First-principles data

Calculations on Cl on O's site in amorphous InGaZnO4 (cooled at 270 K/ps) (Fermi level at the conduction band minimum, against ½Cl2 and ½O2) with HSE06 (relaxed in HSE06) (remark: a learned potential made the glass; not checked against measurements; some of its traps are shallow in r2SCAN, and may ionise in a larger cell) yield a standard deviation of the defect formation energy across sites (q = -1) of 0.87 eV.